First-principles data

Formula	Symmetry	Case	Functional	Remark	Result
YAgTe2(100) surface	P-42_1m, No. 113	13.8 Å film	DFT-PBE	-	ionization potential 5.33 eV
zinc blende CdS(110) surface	F-43m, No. 216	8.2 Å film	Stillinger-Weber (force field)	-	surface energy 0.92 J/m²
A15 Nb3Pb	-	neutral lead monovacancy (V_{Pb}), 32-atom cell	DFT-r2SCAN	-	mean outward shift of the defect site's first shell of neighbours -0.075 Å; largest shift of a host atom 0.077 Å
Co3AlFe2	P-3m1	-	DFT-PBE	-	formation energy -0.26 eV per atom
Au3AgIn(11-20) surface	P3m1, No. 156	9.2 Å film	DFT-PBE	doubtful: the k-mesh, or the interpolation on it, may be too coarse	density of states within about 0.2 eV of the Fermi level 0.367 states/eV per atom
hexagonal GaS	-	neutral sulfur monovacancy (V_{S}), under +0.8% of biaxial strain in the (0001) plane, 32-atom cell, Ga-rich	PET-OMat-S+D3(BJ) (machine-learned potential)	-	formation energy 1.68 eV
TiVO4	Pc, No. 7	-	DFT-PBEsol	-	net magnetic moment 0.17 μB per atom
GeSi5	P-1	Al substituting for Ge, 1 in 4	DFT-PBE	-	calculated widest gap near the Fermi level 0.334 eV; calculated gap between filled and empty levels 0.000 eV